{"formula": "Ta2Au", "sg": "I4/mmm", "xc": "DFT (r2SCAN)", "average Bader volume of Ta [Å3]": 16.4, "average Bader volume of Au [Å3]": 19.8}